Calculated properties

At the r²SCAN level, NaAgBaFeV2O8 in P3m1 (+1% (0001) biaxial strain) shows an atomic volume of 13 Å³ per atom.